Simulation summary

crystal & symmetry & case & theory & binding energy of the lowest zero-momentum exciton [eV] & energy of the lowest optically active exciton [eV] & 589 nm refractive index with excitonic contributions included \\
\hline
orthorhombic PNO2F6 & Cmmm, #65 & under 2 GPa & HSE06+BSE & 2.919 & 4.024 & 1.476 \\
orthorhombic K2MgH3F & Immm, #71 & under 1.5 GPa & HSE06+BSE & 0.831 & 4.298 & 1.884 \\
hexagonal PF5 (phosphorus pentafluoride) & P6_3/mmc, #194 & under 0.5 GPa & HSE06+BSE & 3.736 & 7.258 & 1.395 \\
monoclinic KC2N2I & C2/m, #12 & - & HSE06+BSE & 2.001 & 4.385 & 1.749 \\